DFT results

Crystal & Space group & System & Theory & Remark & Result \\
\hline
chalcopyrite copper aluminum disulfide & - & - & HSEsol & - & magnetic moment per atom 0.00 μB per atom \\
AcHf$_2$N$_3$ & P6$_3$/mmc & - & r2SCAN meta-GGA & - & shear modulus 134 GPa; Young's modulus 324 GPa \\
Be$_2$SeS & P$\bar{4}$m2 & - & DD-r²SCANH with spin-orbit coupling & - & minimum direct energy gap less the fundamental gap with the dielectric-dependent hybrid DD-r²SCANH 0.23 eV \\
monoclinic thulium carbodiimide & - & - & HSE06 hybrid DFT & 4f levels left out & calculated E$_g$^dir 3.85 eV; calculated band-gap energy (incl. SOC) 3.56 eV \\
CuIn$_3$Se$_5$ & P1 & (100) slab & r²SCAN+rVV10 & - & surface energy γ 0.60 J/m2 \\
Bi$_3$CuGe$_6$O$_{18}$ & P1 & - & r²SCANh & - & calculated E$_g$ 1.88 eV \\
MnRh$_4$Ge$_2$ & R$\bar{3}$m & (0001) slab & r2SCAN meta-GGA & - & work function Φ 4.24 eV \\
CaPd$_5$Ge$_2$ & Immm & (103) slab & r2SCAN meta-GGA & - & r²SCAN ΔE$_{ads}$(H) -0.49 eV; r²SCAN ΔE$_{ads}$(S) -1.331 eV; r2SCAN adsorption energy of H relative to that of S 0.84 eV \\
rubidium tetraperoxotantalate (Rb$_3$Ta(O$_2$)$_4$) & I$\bar{4}$2m & - & r2SCAN meta-GGA & - & volumetric mass density 4.67 g/cc; formation energy with respect to competing phases 97 meV/atom; cohesive energy of the solid 4.31 eV atom⁻¹ \\
Pd$_8$AgAu$_2$ & C2/m & - & r2SCAN meta-GGA & - & shear modulus 46 GPa; Young's modulus 126 GPa \\
Y$_2$MnCo$_2$ & Immm & - & r2SCAN meta-GGA & - & magnetic moment per atom 0.00 μB per atom \\
CdAsO$_2$Cl & P2$_1$/m & - & DD-r²SCANH with spin-orbit coupling & - & calculated E$_g$ 4.77 eV \\
lithium metathioborate (LiBS$_2$) & I$\bar{4}$2d & - & r²SCAN+rVV10 & - & ΔE$_f$ -0.93 eV atom⁻¹ \\
LaSi$_2$P$_6$ & Cmc2$_1$ & - & HSE06 hybrid DFT & - & calculated E$_g$ 1.42 eV \\
gamma-dicalcium silicate & Pnma & - & G0W0@r²SCAN & - & calculated minimum direct gap minus fundamental gap from G0W0, excluding exciton binding 0.14 eV \\
CSe$_{15}$O$_{32}$ & Cm & - & HSE06+D3 & - & ΔE$_f$ -0.68 eV atom⁻¹ \\